First-principles data

Crystal  Symmetry  Case  Method  Remark  Result
Bi2Sb4O8Se  P-1  on the lattice of Bi2Sb4O8S  DFT (PBEsol)  -  calculated minimum vertical band gap 1.855 eV
ZnMg3Ge4As8  P1  -  r2SCAN meta-GGA  -  calculated bandgap 0.91 eV
FeNaO3  R-3c  -  r2SCAN meta-GGA  not the ground state; without LO-TO splitting  highest Γ-point phonon frequency 683 cm^-1
GdAsO4  I41/amd  +1.12% shear strain between [110] and [001]  DFT (PBEsol)  -  calculated bandgap 3.64 eV
RbVF3  Pm-3m  -  HSE06 hybrid DFT  -  highest spin magnetic moment among all atomic sites 2.455 Bohr magnetons
Sn3Ge2  Imm2  at 1 GPa  r2SCAN meta-GGA  -  longest Sn–X distance (X = first-shell neighbor) 2.782 angstrom; volume strain εV -1.856 %
VIr3  Pmmn  -  DFT-LDA  -  density of states within about 0.2 eV of the Fermi energy 0.578 states/eV per atom; energy relative to the P63/mmc phase 51.09 meV/atom
SrCaLa4C2Sn2  I4/mmm  -  HISS  doubtful: the cell and its end members may not have kept one structure  formation energy referenced to the P4/mmm phases of CaLa2CSn and SrLa2CSn 2.416 meV/atom